First-principles data

r2SCAN+rVV10 predicts that trigonal RbTlThCl6 (space group P-31c, #163) has an average net Bader charge per Rb atom of 0.88 e, an average net Bader charge per Tl atom of 0.80 e, an average net Bader charge per Th atom of 2.62 e and an average net Bader charge per Cl atom of -0.72 e.
r2SCAN+U predicts that monoclinic K2NpI4Cl2 (space group C2/m, #12) has an average net Bader charge per K atom of 0.89 e, an average net Bader charge per Np atom of 2.08 e, an average net Bader charge per I atom of -0.62 e and an average net Bader charge per Cl atom of -0.69 e.
r2SCAN+rVV10 predicts that trigonal RbHgScCl6 (space group P-31c, #163) has an average net Bader charge per Rb atom of 0.89 e, an average net Bader charge per Hg atom of 0.98 e, an average net Bader charge per Sc atom of 2.03 e and an average net Bader charge per Cl atom of -0.65 e.
r2SCAN predicts that Ca2AgZn (space group Amm2) has an average net Bader charge per Ca atom of 1.33 e, an average net Bader charge per Ag atom of -1.49 e and an average net Bader charge per Zn atom of -1.17 e.
r2SCAN gives LaAgZn2 (space group Pnma) an average net Bader charge per La atom of 1.39 e, an average net Bader charge per Ag atom of -0.61 e and an average net Bader charge per Zn atom of -0.39 e.
r2SCAN gives tetragonal CoRhIr2 (space group I-4m2, #119) an average net Bader charge per Co atom of 0.55 e, an average net Bader charge per Rh atom of -0.04 e and an average net Bader charge per Ir atom of -0.25 e.
r2SCAN+rVV10 predicts that monoclinic AgAlP2S6 (space group C2, #5) has an average net Bader charge per Ag atom of 0.47 e, an average net Bader charge per Al atom of 2.32 e, an average net Bader charge per P atom of 1.19 e and an average net Bader charge per S atom of -0.86 e.
r2SCAN+rVV10 gives orthorhombic Y7C2Bi3 (space group Cmmm, #65) an average net Bader charge per Y atom of 1.48 e, an average net Bader charge per C atom of -2.37 e and an average net Bader charge per Bi atom of -1.88 e.
r2SCAN predicts that orthorhombic SrCuSn3 (space group Cmcm, #63) has an average net Bader charge per Sr atom of 1.37 e, an average net Bader charge per Cu atom of -0.38 e and an average net Bader charge per Sn atom of -0.33 e.
r2SCAN gives wollastonite (calcium metasilicate) (space group P-1, #2) an average net Bader charge per Ca atom of 1.63 e, an average net Bader charge per Si atom of 3.32 e and an average net Bader charge per O atom of -1.65 e.
r2SCAN predicts that trigonal YInTeO6 (space group P-31c, #163) has an average net Bader charge per Y atom of 2.35 e, an average net Bader charge per In atom of 1.99 e, an average net Bader charge per Te atom of 3.44 e and an average net Bader charge per O atom of -1.30 e.
r2SCAN+rVV10 predicts that monoclinic C4H8I2N4Zn (space group P21/c, #14) has an average net Bader charge per Zn atom of 1.03 e, an average net Bader charge per C atom of 0.54 e, an average net Bader charge per N atom of -0.85 e, an average net Bader charge per H atom of 0.16 e and an average net Bader charge per I atom of -0.56 e.
r2SCAN gives orthorhombic Mg2Pd8As (space group Immm, #71) an average net Bader charge per Mg atom of 1.61 e, an average net Bader charge per Pd atom of -0.44 e and an average net Bader charge per As atom of 0.27 e.
r2SCAN predicts that monoclinic NaTlAs2O6 (space group C2/c, #15) has an average net Bader charge per Na atom of 0.91 e, an average net Bader charge per Tl atom of 0.84 e, an average net Bader charge per As atom of 2.76 e and an average net Bader charge per O atom of -1.21 e.
r2SCAN predicts that rhombohedral BaCaPdAg (space group R3m, #160) has an average net Bader charge per Ba atom of 1.18 e, an average net Bader charge per Ca atom of 1.29 e, an average net Bader charge per Pd atom of -1.44 e and an average net Bader charge per Ag atom of -1.02 e.
r2SCAN predicts that orthorhombic CaLaSi2 (space group Pmc21, #26) has an average net Bader charge per Ca atom of 1.32 e, an average net Bader charge per La atom of 1.22 e and an average net Bader charge per Si atom of -1.27 e.
r2SCAN predicts that rhombohedral Eu3SbO6 (space group R-3, #148) has an average net Bader charge per Eu atom of 1.77 e, an average net Bader charge per Sb atom of 3.00 e and an average net Bader charge per O atom of -1.38 e.
r2SCAN predicts that orthorhombic Ca3In2O6 (space group Pmc21, #26) has an average net Bader charge per Ca atom of 1.56 e, an average net Bader charge per In atom of 1.87 e and an average net Bader charge per O atom of -1.40 e.
r2SCAN predicts that orthorhombic Y3Tl5 (space group Cmcm, #63) has an average net Bader charge per Y atom of 1.58 e and an average net Bader charge per Tl atom of -0.95 e.
r2SCAN+rVV10 gives cubic Cs2PoCl6 (space group Fm-3m, #225) an average net Bader charge per Cs atom of 0.88 e, an average net Bader charge per Po atom of 1.99 e and an average net Bader charge per Cl atom of -0.63 e.
r2SCAN predicts that monoclinic Rb5OsO6 (space group C2/m, #12) has an average net Bader charge per Rb atom of 0.84 e, an average net Bader charge per Os atom of 2.72 e and an average net Bader charge per O atom of -1.15 e.
r2SCAN gives tetragonal Pd6In2B (space group P4/mmm, #123) an average net Bader charge per Pd atom of -0.30 e, an average net Bader charge per In atom of 0.79 e and an average net Bader charge per B atom of 0.24 e.
r2SCAN predicts that ZrRh5Si (space group P4/mmm) has an average net Bader charge per Zr atom of 1.74 e, an average net Bader charge per Rh atom of -0.54 e and an average net Bader charge per Si atom of 0.97 e.
r2SCAN predicts that monoclinic La8Rh3Ir (space group Cm, #8) has an average net Bader charge per La atom of 0.88 e, an average net Bader charge per Rh atom of -1.70 e and an average net Bader charge per Ir atom of -1.97 e.
r2SCAN+rVV10 predicts that Ho5NiSb2 (space group Pnma) has an average net Bader charge per Ho atom of 1.24 e, an average net Bader charge per Ni atom of -2.34 e and an average net Bader charge per Sb atom of -1.94 e.
r2SCAN+rVV10 gives cubic Ca4Bi3 (space group I-43d, #220) an average net Bader charge per Ca atom of 1.37 e and an average net Bader charge per Bi atom of -1.82 e.
r2SCAN gives orthorhombic Mg2PdGa3 (space group Pmm2, #25) an average net Bader charge per Mg atom of 1.60 e, an average net Bader charge per Pd atom of -1.40 e and an average net Bader charge per Ga atom of -0.60 e.
r2SCAN predicts that CaNi4Cu (space group F-43m) has an average net Bader charge per Ca atom of 1.28 e, an average net Bader charge per Ni atom of -0.31 e and an average net Bader charge per Cu atom of -0.04 e.
r2SCAN+U predicts that orthorhombic sodium ferrate (Na2FeO4) (space group Cmcm, #63) has an average net Bader charge per Na atom of 0.90 e, an average net Bader charge per Fe atom of 1.88 e and an average net Bader charge per O atom of -0.92 e.
r2SCAN+rVV10 predicts that trigonal Y3SbSe2 (space group P-3m1, #164) has an average net Bader charge per Y atom of 1.70 e, an average net Bader charge per Sb atom of -1.80 e and an average net Bader charge per Se atom of -1.65 e.
r2SCAN predicts that tetragonal CaCuF4 (space group I4/mcm, #140) has an average net Bader charge per Ca atom of 1.70 e, an average net Bader charge per Cu atom of 1.39 e and an average net Bader charge per F atom of -0.77 e.
r2SCAN gives monoclinic Li3Pu2HfSe6 (space group C2/m, #12) an average net Bader charge per Li atom of 0.91 e, an average net Bader charge per Pu atom of 1.61 e, an average net Bader charge per Hf atom of 2.06 e and an average net Bader charge per Se atom of -1.33 e.